Calculated properties

CsCuO (Cmcm) by MS-PBEl => ΔE$_f$ -0.91 eV per atom
BiAlMg$_2$O$_6$ (R3, No. 146) by LDA (remark: doubtful: it includes the strain energy of another functional's geometry) => ΔE$_f$ -2.54 eV per atom
Au$_3$RbTe$_2$ (P$\bar{3}$m1, No. 164) by mBEEF (remark: doubtful: it relaxed to a cell whose proportions differ from the given one's by over 8%) => ΔE$_f$ -0.54 eV per atom
Hf2TiRh3 (P4/mmm) by PET-OMat-S (machine-learned potential) => ΔE$_f$ -0.81 eV per atom